loss of one F atom from adsorbed SiH2F2 to the surface, forming SiH2F* and F*, on Si-terminated Mo5Si3(110) | r²SCAN+rVV10//rev-vdW-DF2 (remark: not checked against measurements) | ΔrE for separately adsorbed species: 0.09 eV
NH3* + Cl* → NH2* + HCl* step on the (101) facet of θ-phase CuAl2 with Al/Cu termination | rev-vdW-DF2 (remark: not checked against measurements) | ΔrE for separately adsorbed species: 1.20 eV
the reaction H2* → 2 H* on Ir(111) precovered with 7.8 CO per nm², 1.03 nm² cell | RPBE//rev-vdW-DF2 (remark: not checked against measurements) | ΔrE for separately adsorbed species: -0.37 eV
dissociation of Rh(acac)2* into Rh(CH3C(O)CHC(CH2)O)(acac)* and H* on the Rh(100) surface, acac: acetylacetonate | optB88-vdW//rev-vdW-DF2 (remark: this method puts whole depositions too far uphill) | ΔrE for separately adsorbed species: -0.35 eV
elementary step BH3* → BH2* + H* on Mo(110) precovered with 2.3 cyclopentadienyl groups per nm², 1.75 nm² surface supercell | rev-vdW-DF2 (remark: not checked against measurements) | ΔrE for separately adsorbed species: -0.05 eV